DFT results

1. Al2 As4 B1 In1 [R3m]: GGA-PBEsol (remark: without LO-TO splitting) highest phonon wavenumber at q = 0 (without LO–TO splitting) 619 cm-1